[r2SCAN] CuPd3 in I4/mmm (remark: without LO-TO splitting): top zone-centre optical mode = 225 cm^-1
[PET-OMAD-S (machine-learned potential)] MgMo2O4 in Fd-3m, No. 227 (remark: without LO-TO splitting): top zone-centre optical mode = 738 cm^-1